According to DFT (r2SCAN), Zr5Al3 (I4/mcm) has a states at the Fermi level of 0.64 per eV per atom.
According to r2SCAN+U, Ac2MnScO6 (P4/mmm) has a reflectance (450 nm) of 13 %, a reflectance (550 nm) of 11 %, a reflectance (633 nm) of 9 % and a reflectance (650 nm) of 8 %.